DFT results

At the PBEsol level, Cd2SnSiO6 (R3) (-3.6% biaxial strain in the (10-10) plane, other dimensions held) shows a computed E_g^dir of 2.104 eV. At the HSE06 level, rocksalt BaS shows a computed E_g^dir of 3.330 eV. As measured, it has a smallest direct gap of 3.94 eV (NaCl type, single crystal, 2 K, direct gap at X point). At the rev-vdW-DF2 level, InBN2 (Pmmn) shows a computed E_g^dir of 0.560 eV. According to HSE06@PBE, O₈Si₃Sn (C2/m) (+3% shear strain between [100] and [010]) has a computed E_g^dir of 5.003 eV.